the magnesium cadmium telluride MgCd2Te3 in Cmc21, orthorhombic (at the lattice parameters of MgHg2Te3) was studied in CAM-B3LYP (remark: without LO-TO splitting), where its top optical phonon equals 247 cm-1.